DFT (r2SCAN) run on Hf₃Sb (I4̄, tetragonal) finished: Wulff shape elongation = 1, equilibrium crystal shape (ECS) flatness = 1.01, percentage of total facet area from the dominant form in the equilibrium morphology = 27 %, mean specific surface energy of the Wulff polyhedron = 1.64 J m⁻², formation energy at a particle size of 5 nm = -0.156 eV/atom, sphericity of the Wulff shape = 0.97
DFT (r2SCAN) run on CsCl-type MgRh (Pm3̄m, cubic) finished: Wulff shape elongation = 1, equilibrium crystal shape (ECS) flatness = 1, mean specific surface energy of the Wulff polyhedron = 1.77 J m⁻², formation energy at a particle size of 5 nm = -0.263 eV/atom, sphericity of the Wulff shape = 0.96
DFT (r2SCAN) run on Zr₆ON₂ (Pnnm, orthorhombic) finished: Wulff shape elongation = 1.12, equilibrium crystal shape (ECS) flatness = 1.04, percentage of total facet area from the dominant form in the equilibrium morphology = 25 %, mean specific surface energy of the Wulff polyhedron = 1.91 J m⁻², formation energy at a particle size of 5 nm = -1.306 eV/atom, sphericity of the Wulff shape = 0.96
r2SCAN+rVV10 run on FeB-type lanthanum monosilicide finished: Wulff shape elongation = 1.07, equilibrium crystal shape (ECS) flatness = 1.13, percentage of total facet area from the dominant form in the equilibrium morphology = 27 %, mean specific surface energy of the Wulff polyhedron = 1.117 J m⁻², formation energy at a particle size of 5 nm = -0.593 eV/atom, sphericity of the Wulff shape = 0.95
DFT (r2SCAN) run on Ru₇IrO₁₆ (Immm, orthorhombic) finished: Wulff shape elongation = 1.11, equilibrium crystal shape (ECS) flatness = 1.02, mean specific surface energy of the Wulff polyhedron = 1.477 J m⁻², formation energy at a particle size of 5 nm = -1.036 eV/atom, sphericity of the Wulff shape = 0.90
r2SCAN+rVV10 run on Nb₂Se (C2/m, monoclinic) finished: Wulff shape elongation = 1.5, equilibrium crystal shape (ECS) flatness = 1.29, percentage of total facet area from the dominant form in the equilibrium morphology = 37 %, mean specific surface energy of the Wulff polyhedron = 1.31 J m⁻², formation energy at a particle size of 5 nm = -0.425 eV/atom, sphericity of the Wulff shape = 0.86
DFT (r2SCAN) run on perovskite gadolinium nickelate (Pnma, orthorhombic) finished: Wulff shape elongation = 1.05, equilibrium crystal shape (ECS) flatness = 1, percentage of total facet area from the dominant form in the equilibrium morphology = 62 %, mean specific surface energy of the Wulff polyhedron = 1.437 J m⁻², formation energy at a particle size of 5 nm = -2.337 eV/atom, sphericity of the Wulff shape = 0.93
DFT (r2SCAN) run on GdScO3 (Pnma) finished: Wulff shape elongation = 1.07, equilibrium crystal shape (ECS) flatness = 1.03, mean specific surface energy of the Wulff polyhedron = 1.373 J m⁻², formation energy at a particle size of 5 nm = -3.659 eV/atom
DFT (r2SCAN) run on ZnMoN2 (P63mc) finished: Wulff shape elongation = 1, equilibrium crystal shape (ECS) flatness = 1.04, sphericity of the Wulff shape = 0.97
DFT (r2SCAN) run on Y₂HfN₃ (P3̄m1, trigonal) finished: Wulff shape elongation = 1.01, equilibrium crystal shape (ECS) flatness = 1, percentage of total facet area from the dominant form in the equilibrium morphology = 100 %, mean specific surface energy of the Wulff polyhedron = 1.31 J m⁻², formation energy at a particle size of 5 nm = -1.808 eV/atom, sphericity of the Wulff shape = 0.81
r2SCAN+rVV10 run on strontium monosilicide (SrSi) (Immm, orthorhombic) finished: Wulff shape elongation = 1.17, equilibrium crystal shape (ECS) flatness = 1.211, percentage of total facet area from the dominant form in the equilibrium morphology = 46 %, mean specific surface energy of the Wulff polyhedron = 0.71 J m⁻², formation energy at a particle size of 5 nm = -0.358 eV/atom, sphericity of the Wulff shape = 0.91
r2SCAN+rVV10 run on Rb₂LiDyBr₆ (Fm3̄m, cubic) finished: Wulff shape elongation = 1, equilibrium crystal shape (ECS) flatness = 1, mean specific surface energy of the Wulff polyhedron = 0.25 J m⁻², formation energy at a particle size of 5 nm = -1.971 eV/atom, sphericity of the Wulff shape = 0.95, relative area of the {001} form in the equilibrium morphology = 19.2 %